First-principles data

Within r2SCAN, orthorhombic Sc$_{3}$Cu$_{2}$Ga$_{3}$ (space group Cmcm) is found to have a bulk modulus of 99 GPa.
Within r2SCAN+rVV10 shifted to the HSE06 gap, triclinic C$_{11}$H$_{16}$N$_{3}$O$_{8}$P (space group P$\bar{1}$) is found to have a refractive index at long wavelengths of 1.81, an electronic permittivity of 3.28, a refractive index at 589 nm of 1.92, a birefringence at long wavelengths of 0.414, a birefringence at 589 nm of 0.559 and a Abbe number of 6.6.
Within r2SCAN, tetragonal Sc$_{2}$NiRh (space group P4/mmm) is found to have a nearest neighbours (Sc–Ni) of 2.74 Å and a nearest neighbours (Sc–Rh) of 2.77 Å.
Tl2PbCu2Br6 (space group C2/m) was studied in r2SCAN+rVV10, where its computed least direct gap with spin-orbit coupling equals 1.66 eV.